First-principles data

a-InGaZnO₄ (cooling rate 270 K/ps), In atom (bonded to 5 O at 2.06 to 2.22 Å), pristine structure from quench run 2 | r2SCAN with semicore states (remark: such values missed their lab check, which had only other elements; a learned potential made the glass) | quadrupole coupling C_Q of ¹¹⁵In: 292 MHz
a-InGaZnO (In:Ga:Zn = 10:1:1), In atom (bonded to 5 O at 2.10 to 2.32 Å), pristine structure from quench run 4 | r2SCAN with semicore states (remark: such values missed their lab check, which had only other elements; a learned potential made the glass) | quadrupole coupling C_Q of ¹¹⁵In: -127 MHz